crystal & symmetry & case & method & ionization energy [eV] \\
\hline
MoZnBa2O6(1 1 0) surface & No. 225 & 11.6 Å film & PBEsol0 & 6.8 \\